reaction cyclo[C(CHCH2)CHCHCHCH]* → cyclo[C(CCH2)CHCHCHCH]* + H* on Ni-terminated δ-Ni2Si(100) (axes b < a < c) precovered with 15.3 Si per nm², 1.05 nm² cell
functional: optB88-vdW//rev-vdW-DF2
remark: the same calculation in rev-vdW-DF2 missed its lab check on clean surfaces' barriers; the surface itself rearranges; the barrier may be too high, as the path starts above the reactants' lowest state
reverse Ea relative to isolated adsorbed products: 1.36 eV

HCOOH* dissociation into HCO* and OH* on Ir(111) with 2.9 preadsorbed CH2CHCH2 per nm², 1.03 nm² cell
functional: RPBE//rev-vdW-DF2
reverse Ea relative to isolated adsorbed products: 0.37 eV
transition-state destabilization relative to the clean surface, both energies referenced to the gas (positive = less stable): 0.51 eV